## CdSnP2 [P-4m2]
rSCAN results
hole mass (harmonic mean over directions): 0.103 m_e
median energy of the optical transitions: 3.903 eV

## MnNiCl6 [P-31m]
r2SCAN+rVV10 results
remark: doubtful
hole mass (harmonic mean over directions): 1.731 m_e

## ZrS2I2 [P-1]
DFT (LDA) results
hole mass (harmonic mean over directions): 1.522 m_e

## C8H26Al2N4 [P-1], at a pressure of 4.5 GPa
DFT (LDA) results
hole mass (harmonic mean over directions): 3.073 m_e

## B6P5As [Cm], strained +2.25% in shear between [001] and [010]
GFN1-xTB (tight binding) results
hole mass (harmonic mean over directions): 0.241 m_e
energy relative to the unstrained cell: 2.693 meV/atom
shear stress: 3.158 GPa

## AgPO3 [R-3]
DFT (LDA) results
remark: doubtful
hole mass (harmonic mean over directions): 1.515 m_e

## NaBa2Sr2B3N6 [Fmmm], in the NaSr2Pb2B3N6 lattice
rev-vdW-DF2 results
hole mass (harmonic mean over directions): 0.666 m_e

## C4H6O2 [Fdd2]
r2SCAN+D3(BJ) results
remark: doubtful
hole mass (harmonic mean over directions): 4.684 m_e

## Cs3AuGe4 [Pmmn], -1.5% [010] uniaxial strain, lateral dimensions fixed
DFT (LDA) results
hole mass (harmonic mean over directions): 0.442 m_e

## Ge9Si [I-4]
DFT-r2SCAN results
hole mass (harmonic mean over directions): 0.074 m_e

## Zn4S2SeTe [P3m1], +2% [0001] uniaxial strain, lateral dimensions fixed
DFT-r2SCAN results
hole mass (harmonic mean over directions): 0.318 m_e
energy relative to the unstrained cell: 3.439 meV/atom
uniaxial stress, positive in tension: 2.527 GPa

## ZrSiO4 [Cmmm]
DFT-PBEsol results
hole mass (harmonic mean over directions): 1.683 m_e

## B4P3As [P3m1]
DFT-PBEsol results
hole mass (harmonic mean over directions): 0.336 m_e
shear modulus (Hill average): 153.7 GPa
Young's modulus (Hill average): 350.4 GPa
elastic constant C11: 390.0 GPa
elastic constant C12: 62.65 GPa

## Ag2HfWO6 [R3]
DFT-PBEsol results
remark: doubtful
hole mass (harmonic mean over directions): 1.990 m_e

## Si2PN3 [P2_1]
DFT-r2SCAN results
hole mass (harmonic mean over directions): 0.789 m_e
median energy of the optical transitions: 6.758 eV

## Zn2SSe [Cm], +0.5% uniaxial strain parallel to [100]
MS2 results
hole mass (harmonic mean over directions): 0.416 m_e